| Compound | Space group | System | Functional | Strain energy per atom [meV atom⁻¹] | ⟨σ_∥⟩ (tension positive) [GPa] |
|---|---|---|---|---|---|
| ZnSr2N2 | No. 139 | +2% biaxial strain in the (100) plane | DFT-PBEsol | 7.634 | 3.288 |
| TiSnPb2O6 | No. 160 | +2% biaxial strain in the (0001) plane | DFT-PBE | 8.641 | 5.274 |
| anatase HfO2 | No. 141 | -1% biaxial strain in the (001) plane | DFT-r2SCAN | 2.866 | -3.154 |
| Ti8CN7 | No. 65 | +1% biaxial strain in the (001) plane | PET-OMat-S (machine-learned potential) | 3.430 | 5.522 |